First-principles data

Within MGGAC, Heusler BiPd2Y is found to have a near-Fermi-level density of states (DOS, window half-width ≈ 0.4 eV) of 0.284 states/eV per atom.
Within r2SCAN+rVV10, Zr5Se6Te4 (P-3m1) is found to have a near-Fermi-level density of states (DOS, window half-width ≈ 0.4 eV) of 0.232 states/eV per atom.
Within N12-SX, ZrTiSi4 (zirconium titanium silicide) (P-1, no. 2) is found to have a near-Fermi-level density of states (DOS, window half-width ≈ 0.4 eV) of 0.204 states/eV per atom.
Within optB86b-vdW, W3TiS7Te (P3m1, no. 156) is found to have a near-Fermi-level density of states (DOS, window half-width ≈ 0.4 eV) of 0.184 states/eV per atom.